Calculated properties

PBEsol + Landauer transport predicts that the Al-doped Σ3 (110) twist grain boundary of bcc Mo (Mo-site substitution, solute areal density 1.19 nm⁻²) (remark: the same calculation in r2SCAN missed its lab check on pure metals' clean boundaries; the solute hardly binds there; the solute's site lies off the boundary plane; may not be converged) has an increase in resistance-area product over the clean boundary of 0.112 fΩ m², an area-specific resistance of 0.853 fΩ m², an average probability of electron reflection of 50.5 % and a Landauer G/A of 0.5922 ×10¹⁵ S/m².

PBEsol + Landauer transport gives O at the Σ7 STGB (boundary plane (21-30), tilt axis [0001]) in hcp Ru (interstitial impurity, 1.64 impurity atoms per nm²) (remark: the same calculation in r2SCAN missed its lab check on pure metals' clean boundaries) an increase in resistance-area product over the clean boundary of 0.129 fΩ m², an area-specific resistance of 0.709 fΩ m², an average probability of electron reflection of 50.8 % and a Landauer G/A of 0.7173 ×10¹⁵ S/m².

PBEsol + Landauer transport gives H at the Σ5 (210)[001] symmetric tilt grain boundary in fcc Cu (interstitial, 7.0 solute atoms per nm²) (remark: the same calculation in r2SCAN missed its lab check on pure metals' clean boundaries) an increase in resistance-area product over the clean boundary of 0.135 fΩ m², an area-specific resistance of 0.275 fΩ m², an average probability of electron reflection of 24.2 % and a Landauer G/A of 0.8795 ×10¹⁵ S/m².

r²SCAN + Landauer transport gives S at the Σ5 (310)[001] symmetric tilt grain boundary in fcc Rh (interstitial, 4.38 solute atoms per nm²) (remark: this method missed its lab check on pure metals' clean boundaries; the solute changed the boundary's structure; may not be converged) an increase in resistance-area product over the clean boundary of 0.122 fΩ m², an area-specific resistance of 0.646 fΩ m², an average probability of electron reflection of 60.5 % and a Landauer G/A of 0.9355 ×10¹⁵ S/m².

r²SCAN + Landauer transport gives interstitial O at the Σ3 (112)[1-10] STGB in CsCl-structured RuAl (1.15 solute atoms/nm²) (remark: this method missed its lab check on pure metals' clean boundaries) an increase in resistance-area product over the clean boundary of 0.118 fΩ m², an area-specific resistance of 0.773 fΩ m², an average probability of electron reflection of 51.3 % and a Landauer G/A of 0.6638 ×10¹⁵ S/m².